Calculated properties

DFT-LDA gives a neutral vacancy on the Cd sublattice (site 3 of 3) in MgCd₃Zn₂O₆ in Pm (24-atom cell) a total magnetization of the cell of 1.965 μB and a highest spin magnetic moment among all atomic sites of 0.457 μB. OFR2 gives substitutional Ag on the Cu site (site 2 of 2) in famatinite-type Cu₃AsSe₄ (1 in 12) a density of states N(E) averaged over approximately EF ± 0.4 eV of 0.397 states/eV per atom.